Computed values

Within r²SCAN ΔSCF on r²SCAN+rVV10 geometries, a surface O atom (bonded to Si; accepting 2 H bonds from O; 0.6 Å below the adsorbate-free surface's top heavy atom) beside reacted 1,3-dimethylimidazol-2-ylidene (turned into C5H9N2 (with H from the slab, with no bond to the surface)) on amorphous SiO2 surface at a coverage of 4.1 OH per nm² (adsorbed at an areal density of 0.69/nm²) (remark: its lab check passed, but had no case like this; one small patch, and a learned potential made the glass; the surface is metastable, as it has a lower form; other products may be lower) is found to have an O 1s binding energy (referenced to the vacuum level of the adsorbate-free surface, calibrated to one measured line) of 535.50 eV, an O 1s CLS relative to the substrate component of -2.71 eV, a ΔBE_initial(O 1s) vs. substrate peak of -2.46 eV and a final-state contribution to the O 1s core-level shift relative to the substrate peak of -0.25 eV.